Calculated properties

## PdNi3Sb3 in P6_3/mmc, hexagonal
r²SCAN+rVV10 results
volume per atom: 16.7 Å^3/atom